Crystal; Space group; Case; Functional; Remark; Result; measured
ordered Hf0.5Zr0.5TaSe4; P2/m; -; PBE+D3(BJ); -; "mass density 7.778 g/cm³; mean nearest-neighbour (NN) spacing 2.631 Å; a 6.197 Å; cell parameter along the b axis 3.581 Å; unit cell dimension c 12.15 Å; β angle of the conventional unit cell 90.04 deg"; -
Hf2VMoN4; P4mm; -; GGA-PBE; not the ground state; "mass density 10.76 g/cm³; mean nearest-neighbour (NN) spacing 2.108 Å; a 3.131 Å; unit cell dimension c 8.812 Å; average of the 6 shortest interatomic distances from the V site 2.192 Å"; -
Ag2MgHgAs2S6; P1; -; r2SCAN meta-GGA; -; "mass density 4.872 g/cm³; mean nearest-neighbour (NN) spacing 2.348 Å; a 6.555 Å; cell parameter along the b axis 6.574 Å; unit cell dimension c 7.761 Å; average of the 4 shortest interatomic distances from the Mg site 2.485 Å"; -
SnHf3O8; Immm; -; GGA-PBEsol; -; "mass density 8.776 g/cm³; mean nearest-neighbour (NN) spacing 2.071 Å; a 6.404 Å; cell parameter along the b axis 6.779 Å; unit cell dimension c 6.818 Å; average of the 6 shortest interatomic distances from the Hf site 2.076 Å"; -
ZnO; F-43m; -; rev-vdW-DF2; -; "mass density 5.574 g/cm³; mean nearest-neighbour (NN) spacing 1.989 Å; a 4.594 Å; smallest separation between any zinc atom and another atom 1.989 Å"; "a = 4.47 Å (zinc-blende); ZnO (wurtzite, P63mc): density 5.7 g/cm³ (300 K)"
Si2SbAsTe5; P3m1; -; rev-vdW-DF2; -; "mass density 5.922 g/cm³; mean nearest-neighbour (NN) spacing 2.910 Å; a 4.149 Å; unit cell dimension c 16.76 Å; average of the 6 shortest interatomic distances from the Si site 2.906 Å"; -
ordered HfSe1.5Te0.5; P-3m1; ordered, space group P3m1, 12% unlike pairs; PBE+D3(BJ); -; "mass density 7.915 g/cm³; mean nearest-neighbour (NN) spacing 2.717 Å; a 3.745 Å; unit cell dimension c 24.93 Å"; -
HfTaTiN3; Imm2; -; GGA-PBEsol; -; "mass density 11.92 g/cm³; mean nearest-neighbour (NN) spacing 2.158 Å; a 3.084 Å; cell parameter along the b axis 4.361 Å; unit cell dimension c 9.309 Å; average of the 6 shortest interatomic distances from the Ti site 2.174 Å"; -
Ba2SrSn3O9; Cmmm; -; GGA-PBE; -; "mass density 6.666 g/cm³; mean nearest-neighbour (NN) spacing 2.241 Å; a 5.876 Å; cell parameter along the b axis 17.61 Å; unit cell dimension c 4.152 Å; average of the 6 shortest interatomic distances from the Sn site 2.077 Å"; -
LuVCd; I4mm; -; GGA-PBEsol; not the ground state; "mass density 9.099 g/cm³; mean nearest-neighbour (NN) spacing 2.938 Å; a 3.562 Å; unit cell dimension c 9.735 Å; average of the 12 shortest interatomic distances from the Lu site 3.149 Å"; -
Cs2RbInF6; Fm-3m; -; GGA-PBE; -; "mass density 4.306 g/cm³; mean nearest-neighbour (NN) spacing 2.434 Å; a 9.637 Å; average of the 6 shortest interatomic distances from the In site 2.114 Å"; -
NiCuAl; Fmmm; -; GGA-PBEsol; -; "mass density 6.566 g/cm³; mean nearest-neighbour (NN) spacing 2.415 Å; a 4.642 Å; cell parameter along the b axis 7.469 Å; unit cell dimension c 8.709 Å; mean first-shell distance at the Ni site 2.530 Å"; -